Computed values

AuRb2I3Br2 [P-1, #2] was studied in GW (G0W0@r2SCAN), where its calculated band gap equals 1.0 eV.
Ba4Au2BiP [Pmmm] (+1.12% shear strain between [001] and [010]) was studied in r2SCAN, where its calculated smallest direct gap equals 0.832 eV.
lithium tetraselenophosphate (Li3PSe4) [Pmn21, #31] (-2.4% biaxial strain in the (010) plane, other dimensions held) was studied in PBEsol, where its calculated band gap equals 1.8 eV.
Within optPBE-vdW, C12H16Cl2AgN4O2 [P-1, #2] (remark: doubtful: it includes the strain energy of another functional's geometry) is found to have an E_form of -0.2 eV/atom.